{"compound": "tetragonal Cu2HgSiS4", "space_group": "I-42m", "system": "pressurized to 4 GPa", "method": "HSE06", "calculated minimum direct energy gap [eV]": 1.815, "directionally averaged hole effective mass (harmonic mean) [m_0]": 0.492}